First-principles data

Lu2N [R-3m]
functional: DFT (r2SCAN)
remark: the magnetic order is undecided
net magnetic moment μ: 0.00 Bohr magnetons per atom

K2MgSnI6 [P312]
functional: r2SCAN+rVV10
net magnetic moment μ: 0.00 Bohr magnetons per atom

WPt [Pmma]
functional: DFT (r2SCAN)
mean atomic volume: 15.2 Å³/atom

VRuP [Pnma]
functional: DFT (r2SCAN)
net magnetic moment μ: 0.00 Bohr magnetons per atom

MgMnI4 [R-3m]
functional: r2SCAN+rVV10
me*: 1.44 m_e

Ce2AsON [P3m1]
functional: DFT (r2SCAN)
calculated band-gap energy: 0.53 eV

Pd3In [Pmma]
functional: DFT (LDA)
net magnetic moment μ: 0.00 Bohr magnetons per atom

MnVTe2 [P-3m1]
functional: r2SCAN+rVV10
mh* along the heaviest direction: 1.04 m_e
energy separation between the highest and second-highest valence bands at the VBM k-point: 0.31 eV
smallest splitting between the lowest and next conduction bands near the conduction band minimum: 0.12 eV
minimum splitting between the top two valence bands near the VBM: 0.22 eV

CaB2C2 [I4/mcm]
functional: hybrid DFT (HSE06)
enthalpy of formation: -0.35 eV per atom

MgHfH4 [R-3m]
functional: phonons alone in PBEsol, at 300 K
electronic mean free path ℓ at T = 300 K: 13.1 nm

AuGa [Pnma]
functional: PBEsol, quasi-harmonic to first order
average linear thermal expansion coefficient at 300 K (PBEsol): 17.3 ×10⁻⁶ K⁻¹
linear thermal expansivity α averaged from 300 K to 1000 K using the PBEsol functional: 17.7 ×10⁻⁶ K⁻¹
average Grüneisen parameter at 300 K (PBEsol): 2.33

K3Re2P4 [Cm]
functional: r2SCAN+rVV10
plasma energy (minimum over polarisation directions): 0.12 eV
planar-surface αs: 76 %
plasmonic quality factor −ε1/ε2 at 633 nm: 0.00
optical reflectance for 633 nm light: 23 %

Zn3F7 [Cmmm]
functional: r2SCAN+rVV10
ρ_calc: 4.23 g/cc
decomposition energy ΔEd (compound minus competing phases): 67 meV atom⁻¹
cohesive energy per atom: 3.42 eV per atom
DOS at the Fermi level: 0.31 per eV per atom

antifluorite dipotassium monoxide
functional: an independent-particle absorption spectrum (r2SCAN, shifted to HSE06's gap)
birefringence at 589 nm: 0.000
real part of the complex refractive index at 589 nm: 1.75
calculated optical absorption edge minus bandgap: 0.51 eV

Rb2H2TeSe [C2/m]
functional: r2SCAN+rVV10
largest Brillouin scattering figure of merit n⁷p²/ρv: 1838.3 10⁻⁹ m² s/kg
pressure derivative of the average refractive index (dn/dP): 61.69 10⁻³ per GPa
largest stress-optical coefficient: 42 per TPa
maximum M2 (longitudinal acoustic mode): 177.11 10⁻¹⁵ s³/kg

AuZnGa [F-43m]
functional: DFT (r2SCAN)
plasma energy (minimum over polarisation directions): 8.74 eV
planar-surface αs: 19 %
plasmonic quality factor −ε1/ε2 at 633 nm: 2.32
optical reflectance for 633 nm light: 84 %
T_vis (daylight, 10 nm thick film): 38 %